Computed values

potassium zirconium tantalum nitride (K$_{2}$ZrTaN$_{6}$) in No. 123, P4/mmm ordering, 67% unlike pairs / optB88-vdW / density of states within about 0.4 eV of the Fermi level 1.022 states/eV per atom